{"compound": "(110) Ti₂WRu surface", "space_group": "P4/mmm", "system": "4.3 Å film", "method": "r2SCAN+SOC", "N(E) within ~0.2 eV of E_F [states/eV per atom]": 1.206}
{"compound": "(11-20) BaYPd₂Ga₂ surface", "space_group": "P-3m1", "system": "4.5 Å film", "method": "DFT-PBEsol", "N(E) within ~0.2 eV of E_F [states/eV per atom]": 0.912}
{"compound": "(100) Y₅PtSe₄ surface", "space_group": "I4/mmm", "system": "4.0 Å film", "method": "DFT (r2SCAN)", "N(E) within ~0.2 eV of E_F [states/eV per atom]": 1.108}
{"compound": "Y2RhSn", "space_group": "P21/m", "system": "(100) surface, 11.6 Å film", "method": "r2SCAN+SOC", "N(E) within ~0.2 eV of E_F [states/eV per atom]": 0.680}
{"compound": "(11-20) Ba₂IrNiZn₆ surface", "space_group": "R-3m", "system": "13.2 Å film", "method": "DFT (LDA)", "N(E) within ~0.2 eV of E_F [states/eV per atom]": 0.407}
{"compound": "(100) YPtZnAl₂ surface", "space_group": "I4mm", "system": "12.2 Å film", "method": "DFT-PBEsol", "N(E) within ~0.2 eV of E_F [states/eV per atom]": 0.685}
{"compound": "(0001) Sc₄Pd₂Ag surface", "space_group": "R-3m", "system": "22.2 Å film", "method": "DFT (r2SCAN)", "N(E) within ~0.2 eV of E_F [states/eV per atom]": 0.842}
{"compound": "TiPdNiAu", "system": "slab model of the (100) surface, about 8 Å thick, with Cd for the outermost Au", "method": "DFT-PBEsol", "N(E) within ~0.2 eV of E_F [states/eV per atom]": 0.737}